Calculated properties

Compound	System	Theory	Remark	Result
Ge–O bond cleavage in Ge(OGeH3)2(OH)-OGeH3 (a cluster model of GeO2) by F⁻ in aqueous solution	extra explicit waters: 3, etchant: 1 M, mechanism: associative, path: alternative to the lowest found	ωB97M-V/C-PCM//B3LYP-D4	this method missed its lab check	effective activation Gibbs energy at 25 °C (maximum rise above the lowest preceding minimum, reactants included) 63.3 kJ/mol
aqueous cleavage of the Si-O bond of SiF-O at a corner of the cube Si8O12, whose other corners bear H (a cluster model of SiO2) by H3PO4	associative attack at 1 molar etchant, with 3 more water molecules included explicitly	ωB97M-V/C-PCM//B3LYP-D4	this method missed its lab check	effective activation Gibbs energy at 25 °C (maximum rise above the lowest preceding minimum, reactants included) 79.9 kJ/mol; lg(k/s⁻¹) per bond from Eyring theory at 25 °C and c(etchant) = 1 mol/L -1.2
Ge–Si oxidation reaction between HO2⁻ and the Ge(SiH3)(OH)2–SiH3 molecular cluster model of SiGe in aqueous solution	2 additional explicit water molecules, 1 M etchant, stepwise oxidation	ωB97M-V/SMD//B3LYP-D4	this method missed its lab check; ωB97M-V's barriers for Ge and SiGe are far above those from measured etch rates	free energy of activation ΔG_act (25 °C, max. rise from reactants or any prior minimum, even off-path) 58.9 kJ/mol; lg(k/s⁻¹) per bond from Eyring theory at 25 °C and c(etchant) = 1 mol/L 2.5; per-bond log_10(k_TST/L mol⁻¹ s⁻¹) at 25 °C in the dilute limit 8.0
the aqueous cleavage of the Si-P bond of SiH2(OH)-PH2 (a cluster model of phosphorus-doped silicon) by water (helped by NH3)	3 further explicit waters, etchant at 1 mol/L, associative path	DLPNO-CCSD(T)/CBS//B3LYP-D4 plus ωB97M-V/SMD solvation	this method missed its lab check	effective activation Gibbs energy at 25 °C (maximum rise above the lowest preceding minimum, reactants included) 59.9 kJ/mol; lg(k/s⁻¹) per bond from Eyring theory at 25 °C and c(etchant) = 1 mol/L 2.3
aqueous-phase reaction of OH⁻ and N(CH3)4⁺ with the silicon cluster model Si(SiH3)3-SiH3 that breaks the Si–Si bond	extra explicit H2O: 3, etchant: 1 mol/L, preassociated, mechanism: associative	r²SCAN-D4/SMD//B3LYP-D4	this method missed its lab check	effective activation Gibbs energy at 25 °C (maximum rise above the lowest preceding minimum, reactants included) 65.3 kJ/mol; base-10 logarithm of the per-bond Eyring rate in s⁻¹ at 25 °C and a pre-associated etchant concentration of 1 mol L⁻¹ 1.4
hydrolysis of the Y–O bond in the Y2O3 cluster model Y(OH)2(H2O)-OY(OH)2(H2O) by H2O in aqueous solution	extra explicit H2O: 3, medium: pure water, reaction: hydrolysis	PBE0-D3(BJ)/SMD//B3LYP-D4	this method missed its lab check; the metal has fewer neighbors than in many solids, so may react far more easily than its film; the metal may hold too few waters; ωB97M-V's barriers on metals are below measured ones; forms with a further bridge, which can be much lower, were left out	effective activation Gibbs energy at 25 °C (maximum rise above the lowest preceding minimum, reactants included) 35.0 kJ/mol; log10 k (Eyring, per bond, k in s⁻¹, 25 °C, pure water) 6.7
hydrolysis of the Sn–O bond in the SnO2 cluster model Sn(OH)3-OSn(OH)3 by H2O in aqueous solution	extra explicit H2O: 6, medium: pure water, reaction: hydrolysis	LC-ωPBE-D3(BJ)/SMD//B3LYP-D4	this method missed its lab check; a structure keeps a stray imaginary mode; the metal has fewer neighbors than in many solids, so may react far more easily than its film; the metal may hold too few waters; ωB97M-V's barriers on metals are below measured ones; forms with a further bridge, which can be much lower, were left out	effective activation Gibbs energy at 25 °C (maximum rise above the lowest preceding minimum, reactants included) 57.5 kJ/mol; log10 k (Eyring, per bond, k in s⁻¹, 25 °C, pure water) 2.7
H3PO4-induced Ge–O bond scission in GeF3-OSi(OH)3 (a cluster representing germanium silicate) in water	extra explicit waters: 3, etchant: 1 M, mechanism: associative, path: alternative to the lowest found	r²SCAN-D4/SMD//B3LYP-D4	this method missed its lab check; rough, as a constrained structure stands in for a saddle	effective activation Gibbs energy at 25 °C (maximum rise above the lowest preceding minimum, reactants included) 54.5 kJ/mol
Si-Si bond cleavage in SiF3-SiH2SiH3 (a cluster model of silicon) by F⁻ in aqueous solution	associative attack at 1 molar etchant, with 3 more water molecules included explicitly	LC-ωPBE-D3(BJ)/SMD//B3LYP-D4	this method missed its lab check	effective activation Gibbs energy at 25 °C (maximum rise above the lowest preceding minimum, reactants included) 88.1 kJ/mol; lg(k/s⁻¹) per bond from Eyring theory at 25 °C and c(etchant) = 1 mol/L -2.6
aqueous cleavage of the Si-O bond of Si(OH)3-OC(O)CH3 (a cluster model of deposited SiO2) by HF with H3O⁺	extra explicit H2O: 3, etchant: 1 mol/L, preassociated, mechanism: associative	ωB97M-V/SMD//B3LYP-D4	this method missed its lab check	effective activation Gibbs energy at 25 °C (maximum rise above the lowest preceding minimum, reactants included) 47.5 kJ/mol; base-10 logarithm of the per-bond Eyring rate in s⁻¹ at 25 °C and a pre-associated etchant concentration of 1 mol L⁻¹ 4.5
hydrolysis of the Si–Ge bond in the SiGe cluster model SiH2(GeH3)-GeH3 by H2O in aqueous solution	1 further explicit water, in pure water, an alternative to the lowest path found, direct path with no adduct	ωB97M-V/C-PCM//B3LYP-D4	this method missed its lab check; ωB97M-V's barriers for Ge and SiGe are far above those from measured etch rates	effective activation Gibbs energy at 25 °C (maximum rise above the lowest preceding minimum, reactants included) 152.2 kJ/mol
B–O bond breaking by HF2⁻(aq) in the B(OH)2-OSi(OH)3 cluster model of borosilicate glass	1 extra explicit H2O, 1 M etchant, associative mechanism	DLPNO-CCSD(T)/CBS//B3LYP-D4 plus ωB97M-V/SMD solvation	this method missed its lab check; with so few waters the barrier may be far off	effective activation Gibbs energy at 25 °C (maximum rise above the lowest preceding minimum, reactants included) 50.3 kJ/mol; lg(k/s⁻¹) per bond from Eyring theory at 25 °C and c(etchant) = 1 mol/L 4.0
the aqueous cleavage of the Mo-O bond of MoO2(OH)-OMoO2OH (a cluster model of MoO3) by NH3	3 further explicit waters, etchant at 1 mol/L, a path on which the metal first binds the new group	ωB97M-V/SMD//B3LYP-D4	this method missed its lab check; B3LYP-D4 and ωB97M-V disagree, so the saddle may be misplaced; the metal has fewer neighbors than in many solids, so may react far more easily than its film; the metal may hold too few waters; ωB97M-V's barriers on metals are below measured ones; forms with a further bridge, which can be much lower, were left out	effective activation Gibbs energy at 25 °C (maximum rise above the lowest preceding minimum, reactants included) 56.0 kJ/mol; lg(k/s⁻¹) per bond from Eyring theory at 25 °C and c(etchant) = 1 mol/L 3.0
the aqueous cleavage of the Zr-N bond of ZrF3-NH2 (a cluster model of the oxidised surface of a nitride of Zr) by HCl	3 further explicit waters, etchant at 1 mol/L, its parts already together, a path on which the metal first binds the new group	ωB97M-V/SMD//B3LYP-D4	this method missed its lab check; the metal has fewer neighbors than in many solids, so may react far more easily than its film; the metal may hold too few waters; ωB97M-V's barriers on metals are below measured ones	effective activation Gibbs energy at 25 °C (maximum rise above the lowest preceding minimum, reactants included) 45.7 kJ/mol; base-10 logarithm of the per-bond Eyring rate in s⁻¹ at 25 °C and a pre-associated etchant concentration of 1 mol L⁻¹ 4.8
cleavage of the Ta–O bond by HF in water for the TaO(OH)2-OTaO(OH)2 cluster model of Ta2O5	1 M etchant, no further explicit water, pathway beginning with the metal binding the incoming group	PBE0-D3(BJ)/SMD//B3LYP-D4	this method missed its lab check; the metal has fewer neighbors than in many solids, so may react far more easily than its film; the metal may hold too few waters; ωB97M-V's barriers on metals are below measured ones; forms with a further bridge, which can be much lower, were left out	effective activation Gibbs energy at 25 °C (maximum rise above the lowest preceding minimum, reactants included) 63.2 kJ/mol; lg(k/s⁻¹) per bond from Eyring theory at 25 °C and c(etchant) = 1 mol/L 1.7
reaction of the OH⁻ anion with Zn(OH)(H2O)2–SH (model compound for ZnS) that cleaves the Zn–S linkage in water	3 more waters included explicitly, 1 mol dm⁻³ etchant, proceeds by hydrolysis	LC-ωPBE-D3(BJ)/SMD//B3LYP-D4	this method missed its lab check; the metal has fewer neighbors than in many solids, so may react far more easily than its film; the metal may hold too few waters; ωB97M-V's barriers on metals are below measured ones	effective activation Gibbs energy at 25 °C (maximum rise above the lowest preceding minimum, reactants included) 62.7 kJ/mol; lg(k/s⁻¹) per bond from Eyring theory at 25 °C and c(etchant) = 1 mol/L 1.8